Q: What does HSE06 on r2SCAN+rVV10 geometries give for ZrO2 (polar orthorhombic, No. 29) doped with Al and Ta on 6.25% and 6.25% of the cation sites respectively (stress-free, single Zr28Al2Ta2O64 special quasirandom structure, lowest-barrier path found without constraints for polarization reversal in 32 formula units) (remark: not checked against measurements; the saddle is unconfirmed)?
A: The switching barrier is 6.9 meV per formula unit.

Q: What does HSE06 on r2SCAN+rVV10 geometries give for wurtzite GaN with B on 20.8% of the cation sites (stress-free, one quasi-random Ga38B10N48 cell, uniform polarization reversal through the layered hexagonal structure) (remark: not checked against measurements)?
A: The switching barrier is 396.9 meV per formula unit.

Task: estimate the LDA result for o-HfO2:Ce (Pca2₁, 12.5% of cations) with the dopants filling successive neighbouring cation planes stacked along [100] (crossing pathway (O through the cation planes, via Pbcm), uniform ferroelectric switching in a Hf28Ce4O64 supercell at zero stress) (remark: not checked against measurements).
Answer: switching barrier 158.4 meV per formula unit, energy of the reversed state relative to the start, with the dopants left in place 0.0 meV per formula unit and spontaneous polarization (half the charge switched along c) 68.9 μC/cm²

Task: estimate the GGA-PBEsol result for polar orthorhombic (Pca21) ZrO2 with Y on 6.25% of the cation sites and compensating vacancies on 1.56% of the O sites ((111) film at -1% biaxial strain, one quasi-random Zr30Y2O63 cell, lowest unconstrained path found for polarization reversal in 32 formula units) (remark: not checked against measurements).
Answer: switching barrier 27.4 meV per formula unit

Task: estimate the GGA-PBEsol result for Pca2_1 Hf0.5Zr0.5O2:(Gd,Ti) with 12.5% Gd and 6.25% Ti on the cation sublattice and 3.12% charge-compensating V_O on the O sublattice (zero stress, single Hf13Zr13Gd4Ti2O62 SQS, homogeneous polarization switching via Pbcm, O ions crossing the cation planes) (remark: not checked against measurements; the polar phase is strongly distorted).
Answer: switching barrier 139.0 meV per formula unit, energy of the reversed state relative to the start, with the dopants left in place 39.9 meV per formula unit and spontaneous polarization (half the charge switched along c) 69.9 μC/cm²

Q: What does r²SCAN give for ZrO2 (polar orthorhombic, No. 29) doped with In and Nb on 12.5% and 12.5% of the cation sites respectively (zero stress, single Zr24In4Nb4O64 SQS, homogeneous polarization switching via Pbcm, O ions crossing the cation planes) (remark: not checked against measurements)?
A: The switching barrier is 131.1 meV per formula unit, the energy of the reversed state relative to the start, with the dopants left in place is 2.9 meV per formula unit and the spontaneous polarization (half the charge switched along c) is 69.8 μC/cm².

Task: estimate the r2SCAN+rVV10 result for wurtzite Al0.75Sc0.25N with Lu on 4.17% of the cation sites (stress-free, one quasi-random Al34Sc12Lu2N48 cell, uniform polarization reversal through the layered hexagonal structure) (remark: not checked against measurements).
Answer: switching barrier 120.9 meV per formula unit, energy of the reversed state relative to the start, with the dopants left in place 6.6 meV per formula unit and spontaneous polarization (half the charge switched along c) 114.1 μC/cm²

Q: What does GGA-PBEsol give for Pca2_1 ZrO2:(Ga,Sc) with 3.12% Ga and 3.12% Sc on the cation sublattice and 1.56% charge-compensating V_O on the O sublattice (stress-free, single Zr30GaScO63 special quasirandom structure, lowest-barrier path found without constraints for polarization reversal in 32 formula units) (remark: not checked against measurements)?
A: The switching barrier is 29.9 meV per formula unit.

Task: estimate the LDA result for Hf0.5Zr0.5O2 (polar orthorhombic, No. 29) doped with La and Nb on 12.5% and 12.5% of the cation sites respectively (zero stress, single Hf12Zr12La4Nb4O64 SQS, homogeneous polarization switching via Pbcm, O ions crossing the cation planes) (remark: not checked against measurements).
Answer: switching barrier 111.2 meV per formula unit, energy of the reversed state relative to the start, with the dopants left in place 4.5 meV per formula unit and spontaneous polarization (half the charge switched along c) 67.8 μC/cm²

Q: What does LDA give for Y-doped wurtzite Ga0.75Sc0.25N with Y on 12.5% of cation sites (σ = 0, Ga30Sc12Y6N48 SQS (one configuration), homogeneous P reversal, wurtzite → h-BN-like → inverted wurtzite) (remark: not checked against measurements)?
A: The switching barrier is 168.3 meV per formula unit and the energy of the reversed state relative to the start, with the dopants left in place is 3.8 meV per formula unit.

Task: estimate the HSE06 on r2SCAN+rVV10 geometries result for Gd-doped wurtzite Ga0.75Sc0.25N with Gd on 16.7% of cation sites (stress-free, single Ga28Sc12Gd8N48 special quasirandom structure, lowest-barrier path found without constraints for polarization reversal in 48 formula units) (remark: not checked against measurements).
Answer: switching barrier 54.2 meV per formula unit

Task: estimate the r²SCAN result for Gd-doped wurtzite GaN with Gd on 16.7% of cation sites ((0001) layer, +2% biaxial strain, one quasi-random Ga40Gd8N48 structure, lowest polarization-inversion path found with no constraint on the path, 48 formula units) (remark: not checked against measurements).
Answer: switching barrier 76.7 meV per formula unit